Simulation summary

Calculations on a surface W atom (bonded to H and 10 W, and to Si of the adsorbate; 0.1 Å above the adsorbate-free surface's top heavy atom; one of 6 alike) beside reacted trisilylamine (split into H8NSi3 (on W) and H (on W)) on bare (110)-oriented tungsten surface (surface coverage 0.88 nm⁻²) with r2SCAN ΔSCF on r2SCAN+rVV10 geometries (remark: its lab check passed, but had no case like this; other products may be lower) yield a W 4f7/2 BE (vs. EF, one-point calibration to experiment) of 31.10 eV, a W 4f7/2 chemical shift referenced to the substrate's own W 4f7/2 line of -0.29 eV, an initial-state contribution to the W 4f7/2 core-level shift relative to the substrate peak of -0.24 eV and a final-state component of the W 4f7/2 CLS (referenced to the substrate line) of -0.05 eV.